DFT results

r²SCAN gives a neutral vacant Te site (VTe) in La6IrTe2 [P31m, trigonal] (27-site supercell) a mean outward relaxation of the nearest neighbours around the defect of 0.022 Å and a maximum host-atom displacement of 0.067 Å.
HSE predicts that a neutral vacant O site (VO) (site 1 of 4) in JBW-type silica (36-site supercell) has a mean outward relaxation of the nearest neighbours around the defect of -0.255 Å and a maximum host-atom displacement of 0.257 Å.
r²SCAN+D3(BJ) predicts that a neutral Te-on-S antisite (TeS) (site 6 of 7) in Ti2Mo2S7Te [P3m1, trigonal] (36-site supercell) has a mean outward relaxation of the nearest neighbours around the defect of 0.124 Å and a maximum host-atom displacement of 0.150 Å.
GGA-PBEsol gives a neutral vacant Mg site (VMg) (site 2 of 2) in MgZnSe2 [Cm, monoclinic] (in-plane biaxial strain of +0.8%, (10-10) orientation (pseudocubic {211}), 32-atom simulation cell) a mean outward relaxation of the nearest neighbours around the defect of -0.126 Å and a maximum host-atom displacement of 0.169 Å.
r²SCAN predicts that a neutral vacant Sn site (VSn) (site 1 of 2) in Ag12InSn3 [P4/mmm, tetragonal] (32-site supercell) has a mean outward relaxation of the nearest neighbours around the defect of -0.048 Å and a maximum host-atom displacement of 0.098 Å.
r²SCAN gives a neutral W-on-Mo antisite (WMo) in W2MoN3 [C2, monoclinic] (36-site supercell) a mean outward relaxation of the nearest neighbours around the defect of -0.032 Å and a maximum host-atom displacement of 0.036 Å.
r²SCAN predicts that a neutral vacant Cd site (VCd) (site 3 of 5) in Cd5ZnS2Se4 [Cm, monoclinic] (36-site supercell) has a mean outward relaxation of the nearest neighbours around the defect of -0.095 Å and a maximum host-atom displacement of 0.170 Å.
r²SCAN gives a neutral Ti-on-Hf antisite (site 3 of 3) in Hf3Ti2W3C4 [P3m1] (48-atom cell) a mean outward relaxation of the nearest neighbours around the defect of -0.050 Å.
r²SCAN predicts that a neutral Au-on-Zn antisite in Au2Zn2In [I4/mmm] (25-atom cell) has a mean outward relaxation of the nearest neighbours around the defect of 0.082 Å and a maximum host-atom displacement of 0.215 Å.
r²SCAN predicts that a neutral Pb-on-S antisite (PbS) (next to 6 Pb) in PbSnS2 [R-3m, rhombohedral] (32-site supercell) has a mean outward relaxation of the nearest neighbours around the defect of 0.067 Å and a maximum host-atom displacement of 0.203 Å.
r²SCAN gives a neutral vacant Ca site (VCa) in CaHf3N4 [P63/mmc, hexagonal] (48-site supercell) a mean outward relaxation of the nearest neighbours around the defect of 0.100 Å and a maximum host-atom displacement of 0.103 Å.
HSE gives a neutral vacant F site (Va_F) in HfVF6 [Fm-3m, cubic] (32-site supercell) a mean outward relaxation of the nearest neighbours around the defect of -0.080 Å and a maximum host-atom displacement of 0.173 Å.
r²SCAN predicts that a neutral vacant Sn site (VSn) (4-fold site) in Ba2Zn4AlSn3 [P-4m2, tetragonal] (30-site supercell) has a mean outward relaxation of the nearest neighbours around the defect of -0.072 Å and a maximum host-atom displacement of 0.153 Å.
r²SCAN predicts that a neutral vacant O site (VO) (site 1 of 5) in Cd5B3O9F [Cm, monoclinic] (36-site supercell) has a mean outward relaxation of the nearest neighbours around the defect of -0.125 Å and a maximum host-atom displacement of 0.746 Å.
r²SCAN predicts that a neutral Cd-on-Zn antisite in Mg4CdZnO6 [C2/m] (48-atom cell) has a mean outward relaxation of the nearest neighbours around the defect of 0.102 Å and a maximum host-atom displacement of 0.109 Å.
GGA-PBEsol gives a neutral Na-on-K antisite (NaK) in KNaSmNbO5 [P4/nmm, tetragonal] (36-site supercell) a mean outward relaxation of the nearest neighbours around the defect of -0.345 Å and a maximum host-atom displacement of 0.348 Å.
r²SCAN predicts that a neutral vacant C site (VC) in Ge7C [P-43m, cubic] (32-site supercell) has a mean outward relaxation of the nearest neighbours around the defect of -0.121 Å and a maximum host-atom displacement of 0.121 Å.
r²SCAN predicts that a neutral Ca-on-Rh antisite (CaRh) in Ca2Rh3P [R-3m, rhombohedral] (24-site supercell) has a mean outward relaxation of the nearest neighbours around the defect of 0.104 Å and a maximum host-atom displacement of 0.240 Å.
r²SCAN predicts that a neutral Co vacancy in CoPtSi [F-43m] (24-atom cell) has a mean outward relaxation of the nearest neighbours around the defect of 0.013 Å and a maximum host-atom displacement of 0.017 Å.
GGA-PBEsol gives a neutral vacant Si site (VSi) (site 1 of 8) in Sn3Ge3Si8 [P1, triclinic] (42-site supercell) a mean outward relaxation of the nearest neighbours around the defect of -0.477 Å and a maximum host-atom displacement of 1.651 Å.
r²SCAN predicts that a neutral Au-on-Al antisite (AuAl) (site 2 of 3) in La2Au3AgAl4 [P-4m2, tetragonal] (30-site supercell) has a mean outward relaxation of the nearest neighbours around the defect of 0.170 Å and a maximum host-atom displacement of 0.175 Å.
HSE predicts that a neutral Te-on-In antisite (TeIn) in BaIn2Te4 [I422, tetragonal] (28-site supercell) has a mean outward relaxation of the nearest neighbours around the defect of 0.178 Å and a maximum host-atom displacement of 0.230 Å.
GGA-PBEsol gives a neutral vacant Ir site (VIr) in Ba2Ir2SnSi [P4mm, tetragonal] (24-site supercell) a mean outward relaxation of the nearest neighbours around the defect of -0.347 Å and a maximum host-atom displacement of 0.596 Å.
r²SCAN gives a neutral vacant Zn site (VZn) (14-fold site) in HfCo4Zn8 [C2/m, monoclinic] (26-site supercell) a mean outward relaxation of the nearest neighbours around the defect of -0.047 Å and a maximum host-atom displacement of 0.569 Å.